Computed values

crystal, system, theory, remark, lower bound on the orders of magnitude by which uptake is faster on Cu(111) than on SiO₂ at 150 °C, lower bound on the orders of magnitude by which uptake is faster on Cu(111) than on SiO₂ at 250 °C, lower bound on the orders of magnitude by which uptake is faster on Cu(111) than on SiO₂ at 350 °C, "log10(uptake rate on Cu(111) / uptake rate on SiO₂) at 150 °C, upper limit", "log10(uptake rate on Cu(111) / uptake rate on SiO₂) at 250 °C, upper limit", "log10(uptake rate on Cu(111) / uptake rate on SiO₂) at 350 °C, upper limit"
bare Cu(111) vs. a-SiO₂ (4.1 OH/nm²), "initial uptake of trimethylaluminium with no inhibitor, precursor pressure of 10 Pa", transition-state theory on rev-vdW-DF2//r2SCAN+rVV10 (no better than guessing on published processes), "this method missed its lab check on sticking probabilities; first steps on ideal surfaces, not a film's selectivity; one patch of a glass that a learned potential made; the limits are for a further step that takes 1 s or no time; the slab has a lower form; this approach missed its lab check on selectivity; uptake on Cu(111) may be too high", -7.6, -7.1, -6.6, 0.0, -0.1, -0.5